First-principles data

PBEsol on r2SCAN geometries gives an extra Sb atom in amorphous Ta50Si20N30 (relaxed from the largest voids, mean over sites) (remark: the same calculation in r2SCAN missed its lab check; a learned potential made the glass; an estimate, as the glass settled further at some sites; other atoms move most in some hops; single hops understate the barrier to diffusion) a saddle-point energy of the lowest-barrier hop relative to bulk Sb of 3.42 eV. r²SCAN gives an extra Sn atom in amorphous Ni50Zr50 (relaxed from the largest voids, mean over sites) (remark: not checked against measurements; a learned potential made the glass; some hops end in hardly any well) a saddle-point energy of the lowest-barrier hop relative to bulk Sn of 0.62 eV. PBEsol on r2SCAN geometries gives an extra Ti atom in amorphous W39Si23N38 (relaxed from the largest voids, mean over sites) (remark: the same calculation in r2SCAN missed its lab check; a learned potential made the glass; an estimate, as the glass settled further at some sites; the glass settled further at some sites; single hops understate the barrier to diffusion) a saddle-point energy of the lowest-barrier hop relative to bulk Ti of -0.19 eV. RPBE on r2SCAN geometries predicts that an excess Sb atom in non-crystalline Ru70Ta30 (seeded in the largest open-volume sites and relaxed, site-averaged) (remark: not checked against measurements; a learned potential made the glass; other atoms move most in some hops) has a saddle-point energy of the lowest-barrier hop relative to bulk Sb of 1.95 eV.